HSE06 predicts that CaO$_{2}$ (calcium peroxide) (space group Immm) has a computed band gap of 4.06 eV. PBEsol+SOC gives GeSn2 (space group P3m1) a computed band gap of 0.00 eV. PBEsol+DMFT predicts that MoPd3 (space group Pmmn) has a computed band gap of 0.00 eV. HSE12s gives GaMg$_{2}$In$_{3}$Pd$_{6}$ (space group Cmmm) a computed band gap of 0.00 eV.